## Ta (P4<sub>2</sub>/mnm, tetragonal), H<sub>i</sub> migration, at the highest-energy transition state for diffusion along [001], H coordinated by 3 Ta
r2SCAN results
d<sub>min</sub>(H-Ta): 1.84 angstrom
H offset from the nearest ideal Ta position: 1.74 angstrom
H jump distance: 1.49 angstrom